First-principles data

| formula | system | functional | remark | result |
|---|---|---|---|---|
| HCl/hydroxylated α-Al$_2$O$_3$(0001), bridging OH density 15.3 nm⁻² | coverage 0.73 per nm², intact | rev-vdW-DF2//r²SCAN+rVV10 | not checked against measurements; at best metastable, as a reacted form is lower in r2SCAN+rVV10 | E$_{slab}$+ads − E$_{slab}$ − E$_{ads}$,free -0.45 eV |
| the gas-phase dissociative ionization e⁻ + Ge(OH)(OtBu) → Ge(OtBu) + OH⁺ + 2 e⁻ | - | B2GP-PLYP-D3(BJ)//ωB97X-D3(BJ) | not checked against measurements | thermochemical threshold E$_{th}$(0 K) 17.44 eV |